Simulation summary

Ca2OF2 [P-3m1, #164] by HSE06 => volume 13.8 Å³/atom